First-principles data

DFT-HSE06 gives an N atom (bonded to 1 H at 1.01 Å and 2 Si at 1.73 to 1.74 Å; 0.9 Å into the amorphous Si2N2O from the interface) in a stack of Si2N2O/Si(001) stack (remark: one small model of the interface) an intrinsic-atomic-orbital (IAO) charge of N (ground state) of -1.02 e.

DFT-HSE06 gives an N atom (bonded to 1 B at 1.53 Å and 2 Si at 1.70 to 1.72 Å; bonded to the added B; 2.1 Å into the amorphous Si4O5N2 from the interface) at a Si dangling bond (backed by two N and one O) with B in place of the Si (charge 0; 1.6 Å into the amorphous Si4O5N2 from the interface) in a stack of Si4O5N2/Si(001) stack (remark: one small model of the interface) an intrinsic-atomic-orbital (IAO) charge of N (ground state) of -0.97 e.

DFT-HSE06 predicts that an N atom (bonded to 3 Si at 1.75 to 1.79 Å; 4.4 Å into the amorphous Si3N4 from the interface) in a stack of Si3N4/Si(001) stack (remark: one small model of the interface) has an intrinsic-atomic-orbital (IAO) charge of N (ground state) of -1.08 e.

DFT-HSE06 gives an N atom (bonded to 1 H at 1.01 Å, 1 Al at 1.89 Å and 2 Ga at 1.93 to 1.95 Å; 1.0 Å into the Al0.25Ga0.75N from the interface at the N face (000-1) of Al0.25Ga0.75N) in a stack of Al0.25Ga0.75N/Si3N4 heterostructure formed on the polar surfaces of Al0.25Ga0.75N (remark: one small model of the interface) an intrinsic-atomic-orbital (IAO) charge of N (ground state) of -0.86 e.

DFT-HSE06 gives an N atom (bonded to 4 Ga at 1.90 to 2.01 Å; 5.2 Å from the defect's centre; 0.7 Å into the GaN from the interface at the N face (000-1) of GaN) at an N vacancy (charge -1; 5.9 Å into the GaN from the interface at the N face (000-1) of GaN) in a stack of GaN/SiO2 heterostructure formed on the polar surfaces of GaN (remark: one small model of the interface) an intrinsic-atomic-orbital (IAO) charge of N (ground state) of -0.88 e.

DFT-HSE06 gives an added N atom (bonded to 2 Al at 1.86 to 1.91 Å, 1 Ga at 1.95 Å and 1 Zn at 1.99 Å; 1.3 Å into the amorphous Al2O3 from the interface) at an O vacancy with 2 N in place of 2 O beside it (charge +2; 1.2 Å into the amorphous Al2O3 from the interface) in a stack of amorphous InGaZn4O7 capped with amorphous Al2O3 (remark: one small model of the interface; includes a wider rearrangement of the stack) an intrinsic-atomic-orbital (IAO) charge of N (ground state) of -1.15 e.

DFT-HSE06 gives an added N atom (bonded to 1 C at 1.28 Å and 1 Si at 1.67 Å with an angle of 126°; 4.2 Å into the 4H-SiC from the interface at the Si face (0001) of 4H-SiC) at a C vacancy with 3 N in place of 3 Si beside it (charge -3; 3.8 Å into the 4H-SiC from the interface at the Si face (0001) of 4H-SiC) in a stack of SiO2 on the polar planes of SiC (4H polytype) (remark: one small model of the interface; includes a wider rearrangement of the stack; atoms move off their sites) an intrinsic-atomic-orbital (IAO) charge of N (ground state) of -0.68 e.

DFT-HSE06 predicts that an N atom (bonded to 2 Si at 1.74 to 1.75 Å and 1 Ga at 1.92 Å; 3.0 Å from the defect's centre; 1.1 Å into the amorphous Si3N4 from the interface at the Ga face (0001) of GaN) at an N vacancy (charge 0; spin moment 1 μB; 1.4 Å into the GaN from the interface at the Ga face (0001) of GaN) in a stack of GaN/Si3N4 heterostructure formed on the polar surfaces of GaN (remark: one small model of the interface) has an intrinsic-atomic-orbital (IAO) charge of N (ground state) of -1.04 e.

DFT-HSE06 gives an N atom (bonded to 4 Ga at 1.91 to 1.97 Å; 2.4 Å from the defect's centre; 6.1 Å into the GaN from the interface at the N face (000-1) of GaN) at interstitial H (charge -1; 5.5 Å into the GaN from the interface at the Ga face (0001) of GaN) in a stack of coherently strained Al0.25Ga0.75N on GaN(0001) (remark: one small model of the interface; the alloy is an ordered stand-in) an intrinsic-atomic-orbital (IAO) charge of N (ground state) of -0.87 e.

DFT-HSE06 predicts that an N atom (bonded to 4 Ga at 1.94 to 1.96 Å; 6.1 Å into the GaN from the interface at the N face (000-1) of GaN) in a stack of pseudomorphic Al0.5Ga0.5N on GaN(0001) (remark: one small model of the interface; the alloy is an ordered stand-in) has an intrinsic-atomic-orbital (IAO) charge of N (ground state) of -0.85 e.

DFT-HSE06 gives an added N atom (bonded to 1 Ga at 1.89 Å, 1 Zn at 1.95 Å and 2 In at 2.14 to 2.24 Å; 2.5 Å into the amorphous InGaZnO4 from the interface) at an O vacancy with added N (charge -1; 2.5 Å into the amorphous InGaZnO4 from the interface) in a stack of amorphous Al2O3 on amorphous InGaZnO4 (remark: one small model of the interface; includes a wider rearrangement of the stack) an intrinsic-atomic-orbital (IAO) charge of N (ground state) of -1.11 e.

DFT-HSE06 predicts that an added N atom (bonded to 1 H at 1.02 Å, 2 In at 2.07 to 2.10 Å and 1 Hf at 2.25 Å; 0.7 Å into the amorphous In2O3 from the interface) at an O vacancy with added NH (charge 0; 1.0 Å into the amorphous In2O3 from the interface) in a stack of amorphous In2O3 capped with amorphous HfO2 (remark: one small model of the interface) has an intrinsic-atomic-orbital (IAO) charge of N (ground state) of -0.91 e.

DFT-HSE06 gives an N atom (bonded to 1 Al at 1.90 Å and 3 Ga at 1.95 to 1.96 Å; 5.9 Å into the Al0.25Ga0.75N from the interface at the N face (000-1) of Al0.25Ga0.75N) in a stack of Al0.25Ga0.75N/SiO2 heterostructure formed on the polar surfaces of Al0.25Ga0.75N (remark: one small model of the interface) an intrinsic-atomic-orbital (IAO) charge of N (ground state) of -0.91 e.

DFT-HSE06 gives an N atom (bonded to 3 Si at 1.71 to 1.73 Å; 1.7 Å from the defect's centre; 6.2 Å into the amorphous Si3N4 from the interface) at a Si dangling bond (backed by three N) (charge -1; 5.4 Å into the amorphous Si3N4 from the interface) in a stack of SiO2/Si3N4 stack (structure 2) (remark: one small model of the interface; the defect has rebonded away from its first site) an intrinsic-atomic-orbital (IAO) charge of N (ground state) of -1.14 e.